DFT results

- IrNbP [Pnma, orthorhombic]: DFT (r2SCAN) mean Bader basin volume (Nb) 12.9 Å³, mean Bader basin volume (Ir) 16.9 Å³, mean Bader basin volume (P) 13.4 Å³
- HfMnFe [Imma]: DFT (r2SCAN) mean interband ε2 from 800 to 2500 nm 37
- Mg5Te4S [I-4m2]: r²SCAN+rVV10 distance to the next valence band 0.00 eV
- Nb2FeMg2O8 [C2/c, monoclinic]: r²SCAN+U effective density of valence states at 300 K 7.8e+20 per cm³, distance to the next valence band of its spin 0.00 eV, distance to the valence top of the other spin 1.19 eV